{"formula": "the reaction HCOOH* → CHOH* + O* on Mo(321) precovered with 3.6 N(CH3)2 per nm²", "case": "1.11 nm² cell", "xc": "harmonic transition-state theory on r2SCAN+rVV10//rev-vdW-DF2", "remark": "the same calculation in rev-vdW-DF2 missed its lab check on clean surfaces' barriers; any barrier to entering the layer is left out", "log10 of the reactive uptake coefficient at 300 °C, excluding site blocking by the layer": 0.0}
{"formula": "reaction Ni(iPr-dad)2* → Ni(iPr-dad)* + iPr-dad* on Ni/Si-terminated NiSi(111) precovered with 3.9 I per nm²", "case": "1.54 nm² cell, iPr-dad: 1,4-diisopropyl-1,4-diazabutadiene", "xc": "harmonic transition-state theory on RPBE//rev-vdW-DF2", "remark": "a lower path may have been missed; any barrier to entering the layer is left out; may be too fast, as any rise to the separated fragments isn't counted", "log10 of the reactive uptake coefficient at 300 °C, excluding site blocking by the layer": -22.6}